Computed values

SiH2I adsorbed on Ni-terminated δ-Ni2Si(100) (axes b < a < c) precovered with 5.7 Cl per nm², 1.05 nm² cell by r2SCAN+rVV10//rev-vdW-DF2 (remark: the same calculation in rev-vdW-DF2 missed its lab check on clean surfaces; a pose with a barely broken bond is lower; an adsorbed state may be short-lived) => change in adsorption energy from the clean surface (positive if weaker) 0.63 eV
BH2 on Rh(111) precovered with C5HF6O2 (hfac) at 1.3 per nm², 1.57 nm² cell, hfac: hexafluoroacetylacetonate by r2SCAN+rVV10//rev-vdW-DF2 (remark: the same calculation in rev-vdW-DF2 missed its lab check on clean surfaces; the slab's lower magnetic state isn't used; the clean surface's cell may differ in width) => change in adsorption energy from the clean surface (positive if weaker) 0.03 eV
HI adsorbed on Ir(111) precovered with 1.9 (EtCp) per nm², 1.61 nm² cell by optB88-vdW//rev-vdW-DF2 (remark: the same calculation in rev-vdW-DF2 missed its lab check on clean surfaces; an adsorbed state may be short-lived; the clean surface was searched harder than the layer; the clean surface's cell may differ in width; it binds differently on the clean surface) => change in adsorption energy from the clean surface (positive if weaker) 0.16 eV
SiHI2 adsorbed on Co/Si-terminated CoSi(100) precovered with 1.9 ethylcyclopentadienyl groups per square nanometre, supercell area of 1.56 nm² by optB88-vdW//rev-vdW-DF2 (remark: the same calculation in rev-vdW-DF2 missed its lab check on clean surfaces; the clean surface's cell may differ in width) => change in adsorption energy from the clean surface (positive if weaker) 0.10 eV
N2 on Ru(0001) with 3.1 Me-amd nm⁻² preadsorbed, 1.59 nm² cell, Me-amd: N,N'-dimethylacetamidinate by RPBE//rev-vdW-DF2 (remark: the same calculation in rev-vdW-DF2 missed its lab check on clean surfaces; the clean surface's cell may differ in width) => change in adsorption energy from the clean surface (positive if weaker) 0.44 eV
Mo(CH2CHCHCH2)3 adsorbed on Mo(110) with a precoverage of 9.1 NH nm⁻², supercell area of 1.75 nm² by r2SCAN+rVV10//rev-vdW-DF2 (remark: the same calculation in rev-vdW-DF2 missed its lab check on clean surfaces; an adsorbed state may be short-lived; the layer has a lower arrangement that the search missed; the clean surface was searched harder than the layer; it binds differently on the clean surface) => change in adsorption energy from the clean surface (positive if weaker) 5.63 eV
SiCl4 adsorbed on Ni/Si-terminated NiSi(111) precovered with 7.8 Ni per nm², 1.16 nm² cell by RPBE//rev-vdW-DF2 (remark: the same calculation in rev-vdW-DF2 missed its lab check on clean surfaces; it binds differently on the clean surface) => change in adsorption energy from the clean surface (positive if weaker) -0.10 eV
RuF5 adsorbed on Ru/Si-terminated CsCl-type RuSi(110) precovered with 7.2 CH3 per nm², supercell area of 0.97 nm² by r2SCAN+rVV10//rev-vdW-DF2 (remark: the same calculation in rev-vdW-DF2 missed its lab check on clean surfaces; the surface itself rearranges; the layer rearranges into a higher form than its reference, and a lower one may exist; an adsorbed state may be short-lived) => change in adsorption energy from the clean surface (positive if weaker) 1.10 eV
SiH3SiHSiH3 adsorbed on Si-terminated MnP-structured RhSi(011) (b < a < c) precovered with 12.6 Si nm⁻², supercell area of 1.58 nm² by RPBE//rev-vdW-DF2 (remark: the same calculation in rev-vdW-DF2 missed its lab check on clean surfaces; an adsorbate has partly split; the search may have missed a lower arrangement of the layer; the clean surface was searched harder than the layer) => change in adsorption energy from the clean surface (positive if weaker) 0.51 eV
Al(N(CH3)2)3 adsorbed on Al/Ni-terminated NiAl(110) precovered with 3.0 (EtCp) per nm², supercell area of 1.64 nm² by RPBE//rev-vdW-DF2 (remark: the same calculation in rev-vdW-DF2 missed its lab check on clean surfaces; it may split as it lands; it binds differently on the clean surface) => change in adsorption energy from the clean surface (positive if weaker) 1.13 eV
Al(CH3CH(CH2)CH3)3 adsorbed on Al-terminated RuAl(100) precovered with 6.2 CO per nm², supercell area of 1.61 nm² by rev-vdW-DF2 (remark: this method missed its lab check on clean surfaces; the layer rearranges into a higher form than its reference, and a lower one may exist; an adsorbed state may be short-lived; it binds differently on the clean surface) => change in adsorption energy from the clean surface (positive if weaker) 0.09 eV